First-principles data

crystal & case & method & remark & bond length O-C [Å] & bond length O-O [Å] & height above the adsorbate-free surface's top heavy atom [Å] \\
\hline
α-cristobalite SiO2(101) with 4.9 single silanols per nm² & O atom (in C2H6InO3; bonded to C and O) of the adsorbed product of the step O-InMe2* + O3 → O-InMe(CH2-OOOH)* (earlier: InMe3 binds at O-H and loses Me as CH4), coverage 0.61 per nm² & r2SCAN+rVV10 & the product may have lower forms & 1.43 & 1.44 & 2.6 \\